Computed values

Q: What does PBEsol on HSE06 geometries give for copper on the hafnium site in HfSiO<sub>4</sub> (I4<sub>1</sub>/amd) (charge +1, spin 2, about C1 symmetry, nucleus: O with 1 Si at 1.64 Å, 1 Cu at 1.93 Å and 1 Hf at 2.16 Å, 1.93 Å from the atom with the most spin) (remark: a lower, rearranged state exists)?
A: The ¹⁷O A<sub>iso</sub> is -10.7 MHz, the anisotropic ¹⁷O hyperfine coupling constant b (A∥ = a + 2b) is -11.2 MHz, the ¹⁷O NQCC is 5.62 MHz and the spin-up minus spin-down electron count in the atom's Voronoi cell is 0.269 electrons.

Q: What does r2SCAN on HSE06 geometries give for Sc on Hf's site next to Ta on Hf's site in HfO2 (Pca21) (charge +1, spin 1/2, about C1 symmetry, nucleus: O with 3 Hf at 2.01 to 2.23 Å, 2.57 Å from the atom with the most spin) (remark: the electron may be partly the host's own; in a test radical the isotropic part was over 25% off the all-electron value)?
A: The ¹⁷O A<sub>iso</sub> is -18.3 MHz and the anisotropic ¹⁷O hyperfine coupling constant b (A∥ = a + 2b) is -17.9 MHz.

Q: What does r2SCAN on HSE06 geometries give for mercury on the gallium site in β-Ga<sub>2</sub>O<sub>3</sub> (charge +1, spin 1, on the Ga site with 6 O at a mean 2.00 Å, about Cs symmetry, nucleus: O with 3 Ga at 1.89 to 2.08 Å and 1 Hg at 2.20 Å, 2.2 Å from the atom with the most spin, mean of 2 alike) (remark: in a test radical the isotropic part was over 25% off the all-electron value)?
A: The ¹⁷O A<sub>iso</sub> is -25.4 MHz and the anisotropic ¹⁷O hyperfine coupling constant b (A∥ = a + 2b) is -16.8 MHz.

Task: estimate the PBEsol on HSE06 geometries result for rhodium on the aluminum site in α-Al<sub>2</sub>O<sub>3</sub> (charge +1, spin 1/2, about C1 symmetry, nucleus: O with 3 Al at 1.89 to 2.05 Å and 1 Rh at 1.97 Å, 1.97 Å from the atom with the most spin).
Answer: ¹⁷O A<sub>iso</sub> -1.60 MHz, anisotropic ¹⁷O hyperfine coupling constant b (A∥ = a + 2b) -6.00 MHz, ¹⁷O NQCC -3.99 MHz and spin-up minus spin-down electron count in the atom's Voronoi cell 0.032 electrons

Q: What does r2SCAN on HSE06 geometries give for a pair made of gallium on the zirconium site and tantalum on the zirconium site in monoclinic ZrO<sub>2</sub> (charge +1, spin 1/2, about C1 symmetry, nucleus: O with 1 Ga at 2.15 Å and 2 Zr at 2.27 to 2.30 Å, with the most spin) (remark: a lower, rearranged state exists; in a test radical the isotropic part was over 25% off the all-electron value)?
A: The ¹⁷O A<sub>iso</sub> is -95.5 MHz and the anisotropic ¹⁷O hyperfine coupling constant b (A∥ = a + 2b) is -118 MHz.

Q: What does PBEsol on HSE06 geometries give for tungsten on the hafnium site in HfZrO<sub>4</sub> (Pc) (polar orthorhombic phase, Hf and Zr in alternate (001) planes, charge -1, spin 3/2, about C1 symmetry, nucleus: O with 1 Hf at 2.03 Å and 2 Zr at 2.03 to 2.14 Å, 2.8 Å from the atom with the most spin)?
A: The ¹⁷O A<sub>iso</sub> is -9.30 MHz, the anisotropic ¹⁷O hyperfine coupling constant b (A∥ = a + 2b) is -0.91 MHz and the spin-up minus spin-down electron count in the atom's Voronoi cell is 0.040 electrons.

Task: estimate the DD-PBE0 on HSE06 geometries result for zinc on the titanium site in tetragonal SrTiO<sub>3</sub> (I4/mcm) (charge -1, spin 1/2, about C1 symmetry, nucleus: O with 2 Ti at 1.98 to 2.10 Å and 3 Sr at 2.70 to 2.80 Å, 2.34 Å from the atom with the most spin) (remark: this charge is never the stable one; some of the distortion may be the host's own).
Answer: ¹⁷O A<sub>iso</sub> -41.7 MHz, anisotropic ¹⁷O hyperfine coupling constant b (A∥ = a + 2b) -64.4 MHz, ¹⁷O NQCC -6.68 MHz and spin-up minus spin-down electron count in the atom's Voronoi cell 0.409 electrons

Q: What does HSE06 give for iridium on the gallium site in InGaZnO<sub>4</sub> (P2/m) (Ga and Zn ordered in rows, charge 0, spin 1, about Cs symmetry, nucleus: O with 2 Zn at 1.96 Å, 1 Ga at 2.04 Å and 1 Ir at 2.10 Å, 2.1 Å from the atom with the most spin)?
A: The ¹⁷O A<sub>iso</sub> is -47.2 MHz, the anisotropic ¹⁷O hyperfine coupling constant b (A∥ = a + 2b) is -8.11 MHz, the ¹⁷O NQCC is -2.50 MHz, the quadrupolar asymmetry parameter η<sub>Q</sub> is 0.67, the spin-up minus spin-down electron count in the atom's Voronoi cell is 0.200 electrons and the atomic s spin population ρ<sub>s</sub> (PAW sphere) is 0.012 electrons.

Task: estimate the PBEsol on HSE06 geometries result for Ir on Ge's site in rutile GeO2 (P42/mnm) (charge +1, spin 1, about D2h symmetry, nucleus: O with 2 Ge at 1.89 to 1.95 Å and 1 Ir at 1.93 Å, 1.93 Å from the atom with the most spin, mean of 4 alike).
Answer: ¹⁷O A<sub>iso</sub> -3.51 MHz, anisotropic ¹⁷O hyperfine coupling constant b (A∥ = a + 2b) -11.9 MHz, ¹⁷O NQCC 5.66 MHz and spin-up minus spin-down electron count in the atom's Voronoi cell 0.145 electrons

Task: estimate the r2SCAN on HSE06 geometries result for a pair made of aluminum on the silicon site and a hydrogen interstitial in ZrSiO<sub>4</sub> (I4<sub>1</sub>/amd) (charge +1, spin 1/2, about C1 symmetry, nucleus: O with 1 Si at 1.63 Å and 2 Zr at 2.12 to 2.33 Å, 2.85 Å from the atom with the most spin) (remark: in a test radical the isotropic part was over 25% off the all-electron value).
Answer: ¹⁷O A<sub>iso</sub> -5.03 MHz and anisotropic ¹⁷O hyperfine coupling constant b (A∥ = a + 2b) -5.78 MHz

Q: What does DD-PBE0 on HSE06 geometries give for a pair made of magnesium on the silicon site and a copper interstitial in low quartz (SiO<sub>2</sub>) (charge +2, spin 3/2, about C1 symmetry, nucleus: O with 1 Si at 1.62 Å, 1 Mg at 1.91 Å and 1 Cu at 1.92 Å, 3.24 Å from the atom with the most spin)?
A: The ¹⁷O A<sub>iso</sub> is -15.3 MHz, the anisotropic ¹⁷O hyperfine coupling constant b (A∥ = a + 2b) is -3.83 MHz and the spin-up minus spin-down electron count in the atom's Voronoi cell is 0.064 electrons.

Q: What does r2SCAN on HSE06 geometries give for a pair made of fluorine on the oxygen site and the oxygen vacancy in C-type Y<sub>2</sub>O<sub>3</sub> (charge 0, spin 1/2, about C1 symmetry, nucleus: O with 4 Y at 2.22 to 2.32 Å, 4.41 Å from the atom with the most spin) (remark: in a test radical the isotropic part was over 25% off the all-electron value)?
A: The ¹⁷O A<sub>iso</sub> is -12.7 MHz and the anisotropic ¹⁷O hyperfine coupling constant b (A∥ = a + 2b) is -2.34 MHz.

Q: What does DD-PBE0 on HSE06 geometries give for a pair made of titanium on the magnesium site and the oxygen vacancy in periclase (MgO) (charge +1, spin 1/2, about C2v symmetry, nucleus: O with 1 Ti at 2.10 Å and 5 Mg at 2.11 to 2.13 Å, 2.1 Å from the atom with the most spin, mean of 2 alike)?
A: The ¹⁷O A<sub>iso</sub> is -1.95 MHz, the anisotropic ¹⁷O hyperfine coupling constant b (A∥ = a + 2b) is -5.22 MHz, the ¹⁷O NQCC is 0.77 MHz and the spin-up minus spin-down electron count in the atom's Voronoi cell is 0.035 electrons.

Q: What does DD-PBE0 on HSE06 geometries give for Co on Ti's site in rutile TiO2 (P42/mnm) (charge -2, spin 3/2, about D2h symmetry, nucleus: O with 2 Ti at 1.87 to 1.88 Å and 1 Co at 2.05 Å, 2.05 Å from the atom with the most spin, mean of 2 alike)?
A: The ¹⁷O A<sub>iso</sub> is -13.6 MHz, the anisotropic ¹⁷O hyperfine coupling constant b (A∥ = a + 2b) is -1.31 MHz, the ¹⁷O NQCC is -1.82 MHz and the spin-up minus spin-down electron count in the atom's Voronoi cell is 0.030 electrons.